Simulation summary

* PdTeSe (space group P3m1): PET-OMAD-S (machine-learned potential) mixing energy relative to PdTe₂ and PdSe₂ in the P3̄m1 structure -1.746 meV per atom
* ordered PdTe₀.₂₅Se₁.₇₅ (space group P3m1): DFT (PBE) (remark: doubtful: it includes the strain energy of another functional's geometry) mixing energy relative to PdTe₂ and PdSe₂ in the P3̄m1 structure -1.762 meV per atom